Computed values

Cr2SiO4 [Fddd], transition: Néel by HSE06 fit to orders -> mean-field T_N from exchange constants fitted to magnetic orderings in HSE06 803 K, Curie–Weiss temperature Θ_CW from a spin-model fit to HSE06 energies of magnetic orders -848 K, magnon band width W_mag (HSE06 fit to spin configurations) 49 meV, spin-wave speed c from a spin model fitted to HSE06 energies of magnetic orderings 17.0 km/s